DFT results

Within ωB97M-V//PBE0-D3(BJ), the gas-phase reaction Cu(acac)(PMe3) → Cu(acac) + PMe3 (acac: acetylacetonato) (remark: this method missed its lab check) is found to have a bond dissociation enthalpy at 298 K of 165.5 kJ/mol, a Gibbs energy of reaction at 298 K and 1 bar of 122 kJ/mol, a Gibbs energy of reaction at 500 K and 1 bar of 90 kJ/mol and a Gibbs energy of reaction at 700 K and 1 bar of 58 kJ/mol.
Within HSE06 on r2SCAN geometries, a Ga atom (bonded to 5 O at 1.89 to 1.99 Å) in In-Ga-O in the amorphous phase (In:Ga at. ratio 1:2) (no defects, quench #1) (remark: such values missed their lab check; a learned potential made the glass) is found to have a quadrupole coupling C_Q of ⁷¹Ga of 20.6 MHz.